Computed values

Within DFT (r2SCAN), an O atom (bonded to 1 In, 2 Ga and 1 Zn; 3.10 Å from the defect) at interstitial H (charge -1; as a hydroxyl; nearest metals Zn at 2.2 Å, Ga at 2.4 Å, Ga at 2.6 Å, In at 2.7 Å and Ga at 3.1 Å) in a-InGaZnO4 (remark: such values missed their lab check; a learned potential made the glass; the structure isn't a minimum in HSE06; metals trap two of the electrons, and in HSE06 such forms are almost never as stable as charge +1; includes a lasting rearrangement of the glass) is found to have a quadrupole coupling C_Q of ¹⁷O of -3.09 MHz and a field-gradient asymmetry η of 0.52.